HSE06 on r²SCAN geometries gives an O atom (bonded to 1 Ga and 2 Zn; to 1 Ga and 3 Zn without the defect; 3.80 Å from the defect) at interstitial H (charge -1; as H on metal; nearest metals Zn at 1.8 Å, In at 1.9 Å, Zn at 2.5 Å, Ga at 2.8 Å and In at 3.1 Å) in low-density amorphous InGaZnO₄ (5.53 g/cm³) (remark: such values missed their lab check; a learned potential made the glass; usually not the lowest form at this charge) a quadrupole coupling C_Q of ¹⁷O of 4.82 MHz.